Calculated properties

We ran GGA-PBEsol on GdLaRu6Sn4 in P6/mmm, No. 191 and found that its N(E) within ~0.4 eV of EF is 1.127 states/eV per atom, its spin polarization near EF is 4.60 % and its largest local spin magnetic moment μ_spin is 6.791 μB.